Calculated properties

At the DFT-PBEsol level, Sr2ZrPdO6 (Fm-3m) shows a Poisson's ratio (Hill) of 0.272, a polycrystalline longitudinal elastic wave velocity v_l of 6.948 km/s, a transverse wave speed c_T in a polycrystalline solid of 3.890 km/s and a Debye temperature (elastic) of 550.7 K.

At the hybrid DFT (HSE06) level, Pb2ZrTaO6 (Fm-3m) shows a Poisson's ratio (Hill) of 0.422, a polycrystalline longitudinal elastic wave velocity v_l of 4.925 km/s, a transverse wave speed c_T in a polycrystalline solid of 1.809 km/s and a Debye temperature (elastic) of 255.0 K.

At the PET-MAD-S 1.6 (machine-learned potential) level, Na2TiN2 (P-3m1) (in the Cu2TiN2 lattice) shows a Poisson's ratio (Hill) of 0.273, a polycrystalline longitudinal elastic wave velocity v_l of 6.354 km/s, a transverse wave speed c_T in a polycrystalline solid of 3.550 km/s and a Debye temperature (elastic) of 544.7 K.

According to DFT-PBEsol, TaRuCu4 (F-43m) has a Poisson's ratio (Hill) of 0.330, a polycrystalline longitudinal elastic wave velocity v_l of 5.345 km/s, a transverse wave speed c_T in a polycrystalline solid of 2.694 km/s and a Debye temperature (elastic) of 388.6 K.

At the PET-OMAD-S (machine-learned potential) level, Hg3Bi3Te5Se (Cm) shows a Poisson's ratio (Hill) of 0.389, a polycrystalline longitudinal elastic wave velocity v_l of 2.552 km/s, a transverse wave speed c_T in a polycrystalline solid of 1.087 km/s and a Debye temperature (elastic) of 118.3 K.

At the DFT (r2SCAN) level, BaP2HfO6 (R-3m) (on the lattice of BaB2HfO6) shows a Poisson's ratio (Hill) of 0.344, a polycrystalline longitudinal elastic wave velocity v_l of 5.403 km/s, a transverse wave speed c_T in a polycrystalline solid of 2.636 km/s and a Debye temperature (elastic) of 375.6 K.

At the DFT (r2SCAN) level, Ag3PSe4 (P-43m) shows a Poisson's ratio (Hill) of 0.405, a polycrystalline longitudinal elastic wave velocity v_l of 3.427 km/s, a transverse wave speed c_T in a polycrystalline solid of 1.373 km/s and a Debye temperature (elastic) of 157.8 K.

According to DFT-PBEsol, Be2Ge (Fm-3m) has a Poisson's ratio (Hill) of 0.268, a polycrystalline longitudinal elastic wave velocity v_l of 6.523 km/s, a transverse wave speed c_T in a polycrystalline solid of 3.675 km/s and a Debye temperature (elastic) of 522.6 K.